Computed values

[PBEsol ΔSCF on r2SCAN+rVV10 geometries] clean Ir(111), surface Ir atom (bonded to 9 Ir, and to 2 C of the adsorbate; 0.2 Å above the adsorbate-free surface's top heavy atom) beside intact adsorbed hexafluoroacetylacetone (enol), surface coverage 0.98 nm⁻² (remark: its lab check passed, but had no case like this): BE(Ir 4f7/2) relative to the Fermi edge with single-line experimental calibration = 60.72 eV, Ir 4f7/2 chemical shift referenced to the substrate's own Ir 4f7/2 line = -0.09 eV